First-principles data

When Ag$_{3}$Y$_{2}$In$_{3}$ in P$\bar{6}$m2 is calculated with PBEsol, the ΔE$_{f}$ is -0.07 eV atom⁻¹. We ran TPSS on SbBN$_{2}$ in P$\bar{6}$m2 (remark: doubtful: it includes the strain energy of another functional's geometry) and found that its ΔE$_{f}$ is 1.54 eV atom⁻¹.